Calculated properties

* α-Al2O3 (R-3c), Nb on Al's site, charge +1, spin 1/2, about C1 symmetry, nucleus: Al with 6 O at 1.84 to 1.98 Å, 3.29 Å from the atom with the most spin: PBEsol on HSE06 geometries ²⁷Al nuclear quadrupole coupling constant (NQCC) 2.24 MHz, spin density integrated over the atom's Voronoi cell 0.006 electrons
* aluminum nitride, complex of a Ti-for-Al substitution and a H interstitial defect, charge -1, spin 1/2, about Cs symmetry, nucleus: Al with 4 N at 1.85 to 1.91 Å, 3.22 Å from the atom with the most spin: DD-PBE0 on HSE06 geometries ²⁷Al nuclear quadrupole coupling constant (NQCC) -4.24 MHz, spin density integrated over the atom's Voronoi cell 0.005 electrons